First-principles data

[DFT (r2SCAN)] tetragonal Al2 As3 In2 P1 (space group P-4m2, No. 115): lowest zone-center optical phonon frequency (negative if imaginary) = 59.40 1/cm